DFT results

At the DFT-r2SCAN level, MnGeN2 (space group Pna21) shows an average self-force constant of Mn of 152 N/m, an average self-force constant of Ge of 424 N/m and an average self-force constant of N of 288 N/m.

At the r2SCAN+U level, Sr(VO)2(PO4)2 (space group Fdd2) shows an average self-force constant of Sr of 122 N/m, an average self-force constant of V of 436 N/m, an average self-force constant of P of 984 N/m and an average self-force constant of O of 329 N/m.

According to DFT-r2SCAN, La2SiO5 (space group C2/c) has an average self-force constant of La of 202 N/m, an average self-force constant of Si of 705 N/m and an average self-force constant of O of 226 N/m.

At the DFT-r2SCAN level, body-centered orthorhombic BeH2 shows an average self-force constant of Be of 217 N/m and an average self-force constant of H of 112 N/m.

According to DFT-r2SCAN, Mg2RhIrO6 (space group R3) has an average self-force constant of Mg of 168 N/m, an average self-force constant of Rh of 432 N/m, an average self-force constant of Ir of 603 N/m and an average self-force constant of O of 219 N/m.

At the DFT-r2SCAN level, NbPt2 (space group Immm) shows an average self-force constant of Nb of 182 N/m and an average self-force constant of Pt of 175 N/m.

At the DFT-r2SCAN level, Ag2GaAlS4 (space group I-4) shows an average self-force constant of Ag of 45 N/m, an average self-force constant of Ga of 180 N/m, an average self-force constant of Al of 200 N/m and an average self-force constant of S of 152 N/m.

At the DFT-r2SCAN level, BiGeF7 (space group P21) shows an average self-force constant of Bi of 201 N/m, an average self-force constant of Ge of 578 N/m and an average self-force constant of F of 136 N/m.